LDA predicts that Au2PdSn (space group P-6m2) (remark: doubtful) has an average electron speed at the Fermi level of 7.088 10⁵ m/s.
WC predicts that NiAg (space group P-6m2) has an average electron speed at the Fermi level of 2.842 10⁵ m/s and a maximum site-projected spin moment of 0.354 μB.
optB88-vdW predicts that α-Zr (space group P63/mmc) (remark: doubtful) has an average electron speed at the Fermi level of 2.859 10⁵ m/s.
r2SCAN predicts that FePt2Ni (space group P4/mmm) (remark: doubtful) has an average electron speed at the Fermi level of 4.433 10⁵ m/s.